Simulation summary

the reaction of the SiGe model cluster Ge(SiH3)2(OH)-SiH3 with HF2⁻ and NH4⁺ in water that breaks the Ge–Si bond (3 further explicit waters, etchant at 1 mol/L, its parts already together, direct path with no adduct) was studied in B3LYP-D4/C-PCM (remark: this method missed its lab check; ωB97M-V's barriers for Ge and SiGe are far above those from measured etch rates), where its Gibbs energy change at 25 °C on going from the structure at the foot of the ωB97M-V barrier to the one at its top equals 161.8 kJ mol⁻¹.
the aqueous cleavage of the Sc-O bond of ScCl2(H2O)-OSc(OH)2(H2O) (a cluster model of Sc2O3) by acid hydrolysis with H3O⁺ (3 further explicit waters, etchant at 1 mol/L, hydrolysis) was studied in B3LYP-D4/C-PCM (remark: this method missed its lab check; the metal has fewer neighbors than in many solids, so may react far more easily than its film; the metal may hold too few waters; ωB97M-V's barriers on metals are below measured ones; forms with a further bridge, which can be much lower, were left out), where its Gibbs energy change at 25 °C on going from the structure at the foot of the ωB97M-V barrier to the one at its top equals 49.9 kJ mol⁻¹.
Within B3LYP-D4/C-PCM, Ge–O bond scission in Ge(OH)3-OGe(OH)3, a molecular model of GeO2, via acidic hydrolysis with H3O⁺ in water (no further explicit waters, etchant at 1 mol/L, associative path) (remark: this method missed its lab check; with so few waters the barrier may be far off) is found to have a Gibbs energy change at 25 °C on going from the structure at the foot of the ωB97M-V barrier to the one at its top of 68.2 kJ mol⁻¹.
Within B3LYP-D4/C-PCM, the aqueous cleavage of the In-N bond of In(NH2)2(NH3)-NHIn(NH2)2(NH3) (a cluster model of InN) by H2O2 (keeping its O-O bond) (3 further explicit waters, etchant at 1 mol/L, a path on which the metal first binds the new group) (remark: this method missed its lab check; the metal has fewer neighbors than in many solids, so may react far more easily than its film; the metal may hold too few waters; ωB97M-V's barriers on metals are below measured ones; forms with a further bridge, which can be much lower, were left out) is found to have a Gibbs energy change at 25 °C on going from the structure at the foot of the ωB97M-V barrier to the one at its top of 46.8 kJ mol⁻¹.
Within B3LYP-D4/C-PCM, Ge–Ge bond cleavage by water in the Ge cluster model Ge(GeH3)(OH)2-GeH3 in the aqueous phase (1 further explicit water, in pure water, direct path with no adduct) (remark: this method missed its lab check; ωB97M-V's barriers for Ge and SiGe are far above those from measured etch rates) is found to have a Gibbs energy change at 25 °C on going from the structure at the foot of the ωB97M-V barrier to the one at its top of 166.4 kJ mol⁻¹.
silicon oxidation by aqueous H2O2 in the cluster approximation (Si-Si bond of Si(SiH3)F2-SiH3) (1 further explicit water, etchant at 1 mol/L, multistep oxidation) was studied in B3LYP-D4/C-PCM (remark: this method missed its lab check), where its Gibbs energy change at 25 °C on going from the structure at the foot of the ωB97M-V barrier to the one at its top equals 106.4 kJ mol⁻¹.
Within B3LYP-D4/C-PCM, aqueous-phase scission of the tantalum–oxygen bond in TaO(OH)2-OTaO(OH)2 (a molecular model for Ta2O5) by the OH⁻ ion (2 further explicit waters, etchant at 1 mol/L, hydrolysis) (remark: this method missed its lab check; rough, as its top isn't a saddle; the metal has fewer neighbors than in many solids, so may react far more easily than its film; the metal may hold too few waters; ωB97M-V's barriers on metals are below measured ones; forms with a further bridge, which can be much lower, were left out) is found to have a Gibbs energy change at 25 °C on going from the structure at the foot of the ωB97M-V barrier to the one at its top of 40.8 kJ mol⁻¹.
Within B3LYP-D4/C-PCM, the aqueous cleavage of the Si-O bond of Si(SiH3)3-OH (a cluster model of silicon) by water (helped by H3PO4) (3 further explicit waters, etchant at 1 mol/L, direct path with no adduct) (remark: this method missed its lab check) is found to have a Gibbs energy change at 25 °C on going from the structure at the foot of the ωB97M-V barrier to the one at its top of 74.7 kJ mol⁻¹.
Within B3LYP-D4/C-PCM, aqueous H2O2/F⁻ oxidation of the Si-H bond, with SiH2(SiH3)-H as a cluster model of silicon (3 further explicit waters, etchant at 1 mol/L, its parts already together, multistep oxidation) (remark: this method missed its lab check) is found to have a Gibbs energy change at 25 °C on going from the structure at the foot of the ωB97M-V barrier to the one at its top of 123.7 kJ mol⁻¹.
Ta–O bond scission in TaO(OH)2-OTaO(OH)2, a molecular model of Ta2O5, via acidic hydrolysis with H3O⁺ in water (2 further explicit waters, etchant at 1 mol/L, hydrolysis) was studied in B3LYP-D4/C-PCM (remark: this method missed its lab check; rough, as its top isn't a saddle; the metal has fewer neighbors than in many solids, so may react far more easily than its film; the metal may hold too few waters; ωB97M-V's barriers on metals are below measured ones; forms with a further bridge, which can be much lower, were left out), where its Gibbs energy change at 25 °C on going from the structure at the foot of the ωB97M-V barrier to the one at its top equals 43.9 kJ mol⁻¹.
Ge–O rupture in Ge(GeH3)3–OGeH3 by HF2⁻ in aqueous medium (cluster model, native GeOx) (3 further explicit waters, etchant at 1 mol/L, associative path) was studied in B3LYP-D4/C-PCM (remark: this method missed its lab check), where its Gibbs energy change at 25 °C on going from the structure at the foot of the ωB97M-V barrier to the one at its top equals 70.3 kJ mol⁻¹.
Within B3LYP-D4/C-PCM, hydrolysis of the Si–N bond in the silicon nitride cluster model Si(OH)3-NHSiH3 by water in aqueous solution (6 further explicit waters, in pure water, associative path) (remark: this method missed its lab check; ωB97M-V's Si-N barriers are far below those from measured etch rates) is found to have a Gibbs energy change at 25 °C on going from the structure at the foot of the ωB97M-V barrier to the one at its top of 71.6 kJ mol⁻¹.